Calculated properties

gaseous Sc(SH)3, name: tris(sulfanyl)scandium
functional: ωB97X-D3(BJ)
net atomic charge of scandium in the Hirshfeld scheme: 0.58 e
sum of Hirshfeld atomic charges within each sulfanyl group: -0.19 e

gaseous Sc(SiH3)Cl2, name: dichloro(silyl)scandium
functional: ωB97X-D3(BJ)
net atomic charge of scandium in the Hirshfeld scheme: 0.65 e
silyl group charge (Hirshfeld): -0.17 e
Hirshfeld charge on each Cl atom: -0.24 e

gaseous Sc(OMe)2⁺, singlet, cation of: dimethoxoscandium
functional: ωB97X-D3(BJ)
net atomic charge of scandium in the Hirshfeld scheme: 1.23 e
Hirshfeld partial charge of each methoxide ligand: -0.11 e

gaseous ScF3⁻, doublet, anion of: scandium trifluoride
functional: ωB97X-D3(BJ)
net atomic charge of scandium in the Hirshfeld scheme: 0.19 e
Hirshfeld charge on each F atom: -0.40 e
unpaired spin population on scandium from Hirshfeld analysis: 0.97
Hirshfeld atomic spin population of each F: 0.01

gaseous Sc(OH)⁻, doublet, anion of: hydroxoscandium
functional: ωB97X-D3(BJ)
net atomic charge of scandium in the Hirshfeld scheme: -0.63 e
hydroxo ligand Hirshfeld charge q(OH): -0.37 e
unpaired spin population on scandium from Hirshfeld analysis: 0.99
OH ligand Hirshfeld spin population: 0.01

gaseous ScOF⁺, doublet, cation of: fluorooxoscandium
functional: ωB97X-D3(BJ)
net atomic charge of scandium in the Hirshfeld scheme: 1.39 e
net atomic charge of oxygen in the Hirshfeld scheme: -0.17 e
net atomic charge of fluorine in the Hirshfeld scheme: -0.22 e
unpaired spin population on scandium from Hirshfeld analysis: 0.04
unpaired spin population on oxygen from Hirshfeld analysis: 0.95
unpaired spin population on fluorine from Hirshfeld analysis: 0.02

gaseous Sc(SiMe3)Cl2⁻, doublet, anion of: dichloro(trimethylsilyl)scandium
functional: ωB97X-D3(BJ)
net atomic charge of scandium in the Hirshfeld scheme: 0.18 e
Hirshfeld charge on the trimethylsilyl ligand: -0.39 e
Hirshfeld charge on each Cl atom: -0.40 e
unpaired spin population on scandium from Hirshfeld analysis: 0.94
Hirshfeld spin population on the trimethylsilyl ligand: 0.03
Hirshfeld atomic spin population of each Cl: 0.02

gaseous ScEtCl2, name: dichloro(ethyl)scandium
functional: ωB97X-D3(BJ)
net atomic charge of scandium in the Hirshfeld scheme: 0.62 e
sum of Hirshfeld atomic charges over the CH2CH3 ligand: -0.07 e
Hirshfeld charge on each Cl atom: -0.28 e